DFT results

2H-MoS2 [P63/mmc], C on S's site next to F on S's site, 2H polytype, at the measured lattice, charge 0, C3v symmetry
functional: r²SCAN
⟨d(C–Mo)⟩ over 3 Mo neighbors of the defect C: 1.996 Å
⟨d(F–Mo)⟩ over 3 Mo neighbors of the defect F: 2.288 Å
net integrated spin magnetization: 1 μ_B